{"compound": "Rh3CdIn2", "space_group": "No. 164", "method": "DFT (r2SCAN)", "theoretical band gap [eV]": 0.00}
{"compound": "Cs2AgMoCl6", "space_group": "No. 225", "method": "hybrid DFT (HSE06)", "theoretical least direct gap [eV]": 2.73, "density [g/cm³]": 3.94}
{"compound": "AgAu2Br3", "space_group": "No. 67", "method": "vdW-DF-cx", "formation energy [eV/atom]": -0.13}
{"compound": "Ge2AsP3", "space_group": "No. 62", "method": "r2SCANh", "theoretical least direct gap [eV]": 1.69, "density [g/cm³]": 3.72}